First-principles data

- H/Si(100)-(2×1) with H-Si-Si-H dimers, etch step (*Si)2(*SiH)Si(NH2) + H2O(g) → (*Si)2Si(NH2)(OH) + *SiH2 (H2O breaking the Si-Si dimer bond), cell area 1.18 nm²: r2SCAN+rVV10 Si-O distance at the transition state (a bond that the reaction forms) 1.95 Å, Si-H distance at the transition state (a bond that the reaction forms) 2.22 Å, scissile O–H bond length in the transition structure 1.00 Å, TS bond distance of the Si–Si bond cleaved in the reaction 3.12 Å, TS imaginary frequency (lower bound) 233 cm-1
- methylated amorphous SiO$_{2}$ with 2.8 × 10¹⁴ Si-CH$_{3}$/cm² and 1.4 × 10¹⁴ OH/cm² (SiOCH model), reaction C4H12NSi* + H2O → C4H13NOSi + H* at a full inhibitor layer of bis(dimethylamino)dimethylsilane (bound by SiMe2(NMe2)2 + H* → SiC4H12N* + C2H7N; 0.7 per nm²), surface cell area 1.45 nm²: r2SCAN+rVV10 (remark: one patch of a glass that a learned potential made; the slab may have a lower form) d$_{TS}$(Si–O) of the bond formed in the reaction 1.87 Å, d$_{TS}$(H–O) of the bond formed in the reaction 1.58 Å, d$_{TS}$(O–H) of the bond cleaved in the reaction 1.01 Å, d$_{TS}$(Si–O) of the bond cleaved in the reaction 2.19 Å, lower bound on the imaginary frequency of the transition state 243 cm-1, zero-point energy correction to the transition-state energy relative to the separated reactants 0.11 eV
- a-Si$_{3}$N$_{4}$ surface model with 4.3 NH$_{2}$ sites and 4.3 NH sites per nm², etch step (*N)SiF3 + H2O(g) → *NH + SiF3(OH)(g) (H2O breaking the last Si-N back bond; once the site has reacted with 2 HF; the site also has a dative bond to *NH2), target Si starting with three Si–F bonds (1.61, 1.61, 1.63 Å) and two Si–N bonds (1.73, 2.15 Å), 1.73 Å bond severed, in-plane cell area 1.16 nm²: r2SCAN+rVV10 (remark: one patch of a glass that a learned potential made; one site of one small amorphous model; the surface is metastable, as it has a lower form) Si-O distance at the transition state (a bond that the reaction forms) 1.88 Å, N-H distance at the transition state (a bond that the reaction forms) 1.38 Å, scissile O–H bond length in the transition structure 1.18 Å, Si-N distance at the transition state (a bond that the reaction breaks, shorter of two) 2.02 Å, Si-N distance at the transition state (a bond that the reaction breaks, longer of two) 2.03 Å, TS imaginary frequency (lower bound) 980 cm-1